DFT (PBEsol) gives substitutional Y on the Au site (Y_Au) (next to 10 Au and 2 Sn) in zeta′-Au5Sn (1/20 substitution) a lattice constant a of 5.150 Å, a unit-cell parameter c of 14.36 Å, a mean dopant-site bond length (CN = 12) of 3.006 Å and a per-atom volume change ΔV/V_0 of 2.331 %.
DFT (PBEsol) gives a neutral vacant Au site (Vac_Au) in intermetallic HfPdAu2 [Pmmn] (32-atom host supercell) a DOS within ~0.4 eV of E_F of 0.414 states/eV per atom.
hybrid DFT (HSE06) gives the (101) surface of Ta4FeZn [P4/mcc] (5.8 Å film) a DOS within ~0.2 eV of E_F of 0.714 states/eV per atom.
BLYP predicts that intermetallic Nb8Mn5Fe3 [Pm-3m] (remark: doubtful: it includes the strain energy of another functional's geometry) has a ΔE_mix vs. Pm-3m NbMn and Pm-3m NbFe of 11.00 meV/atom.
WC predicts that a neutral native Sr interstitial (Sr_i) in Li2SrSe2 (lithium strontium selenide) [P-3m1] (30-atom host supercell) (remark: doubtful) has a total spin magnetic moment of the cell of 0.000 μ_B.
r²SCAN+SOC predicts that a neutral vacant Pd site (Vac_Pd) (12-fold site) in Pd7BiAs2 (palladium bismuth arsenide) [Fmmm] (30-atom host supercell) has a DOS within ~0.4 eV of E_F of 0.495 states/eV per atom.
DFT (r2SCAN) predicts that a neutral Pt-on-Ag antisite (Pt_Ag) in intermetallic La3Pt7Ag2 [C2/m] (36-atom host supercell) has a mean outward displacement of first-shell atoms from the defect site of -0.048 Å and a maximum host-atom displacement of 0.273 Å.
DFT (PBEsol) gives a (010) slab of Zr2CoSi2 (zirconium cobalt silicide) [C2/m] (7.7 Å slab) a WF of 4.21 eV.
DFT (r2SCAN) predicts that intermetallic SrRhGa (101) [P4/nmm] (7.5 Å slab) has a WF of 3.57 eV.
DFT (PBEsol) predicts that intermetallic CoNi (001) [C2/m] (7.5 Å slab) has a DOS within ~0.2 eV of E_F of 1.235 states/eV per atom, a DOS spin polarization near E_F of -74.74 % and a maximum site-projected spin moment of 1.732 μ_B.
DFT (PBEsol) predicts that substitutional Br on the I site (Br_I) in SrHOI [C2/m] (dopant: Br, 25%) has a theoretical max. energy gap near E_F of 3.903 eV and a theoretical energy gap between occupied and unoccupied states of 3.903 eV.
hybrid DFT (HSE06) predicts that substitutional Ca on the Sc site (Ca_Sc) in ScInGe2O7 [C2] (1/4 substitution) has a theoretical max. energy gap near E_F of 3.760 eV, a theoretical energy gap between occupied and unoccupied states of 0.328 eV, a total spin magnetic moment of the cell of 1 μ_B and a maximum site-projected spin moment of 0.282 μ_B.
DFT (r2SCAN) predicts that Ag8P (silver phosphide) [I4/mmm] has a formation energy per atom of 0.09 eV/atom.
DFT (PBEsol) predicts that a (100) slab of FrAuSe (francium gold selenide) [Cmcm] (10.9 Å slab) has an IP of 4.06 eV.
HSE06+D3(BJ) predicts that WMoS3Se [Cm] has a theoretical direct band gap of 1.985 eV.
DFT (r2SCAN) gives a neutral N vacancy (site 4 of 4) in YSc4AlN6 [P2/m] (24-atom cell, from the pure elements) an E_f of 4.27 eV.
MS-B86bl gives Ta5WAs6 (tantalum tungsten arsenide) [Amm2] (remark: doubtful: it includes the strain energy of another functional's geometry) a ΔE_mix vs. Cmcm WAs and Cmcm TaAs of -10.34 meV/atom.
vdW-DF-cx gives the (100) surface of rutile CrO2 [P42/mnm] (6.6 Å film) a surface formation energy of 1.47 J m-2.
DFT (PBEsol) gives substitutional Hf on the Sn site (Hf_Sn) in NiAs-type PtSn [P63/mmc] (1/16 substitution) a ΔE_sub of -0.68 eV.
TM predicts that a (101) slab of HfTa4Si3 (hafnium tantalum silicide) [I4/mcm] (11.3 Å slab) has a DOS within ~0.2 eV of E_F of 0.655 states/eV per atom.
optB88-vdW gives a neutral Fe vacancy in TiMnFe4 [F-43m] (24-atom cell) a DOS within ~0.4 eV of E_F of 1.195 states/eV per atom, a DOS spin polarization near E_F of 11.48 %, a total spin magnetic moment of the cell of 34.09 μ_B and a maximum site-projected spin moment of 3.248 μ_B.
DFT (PBEsol) predicts that AlGe2Sb [I-42d] has a V/N of 26.3 Å3/atom.
hybrid DFT (HSE06) predicts that Y2PdGa7 [P4mm] has a DOS within ~0.4 eV of E_F of 0.236 states/eV per atom.
DFT (PBEsol) gives the (110) surface of ErPtSb [F-43m] (4.6 Å film) a net magnetic moment μ of 0.87 μ_B/atom.